Simulation summary

transition-state theory on PBEsol predicts that one ruthenium adatom on a 1×1 commensurate cobalt overlayer two atomic layers thick on Rh(111) (remark: not checked against measurements; a lower route may have been missed; it's partly embedded in the top layer; functionals disagree on its spin; the added element's arrangement is assumed) has a single-path hopping rate in the most favorable direction at 25 °C of 1100 s⁻¹, a single-path hopping rate in the most favorable direction at 100 °C of 93000 s⁻¹, a single-path hopping rate in the most favorable direction at 250 °C of 1.4e+07 s⁻¹ and a single-path hopping rate in the most favorable direction at 400 °C of 2.3e+08 s⁻¹.